TiAgAl2(110) surface (P4/mmm), 10.2 Å film by PBE (remark: doubtful: it includes the strain energy of another functional's geometry) → E_surf 1.30 J/m²
PtAu(11-20) surface (P-6m2), 7.0 Å film by PBEsol → DOS within ~0.2 eV of E_F 0.748 states/eV per atom